First-principles data

YAlB₂N₄ in P3m1 by PET-OMat-S (machine-learned potential) (remark: doubtful: it includes the strain energy of another functional's geometry) => formation energy per atom -0.16 eV per atom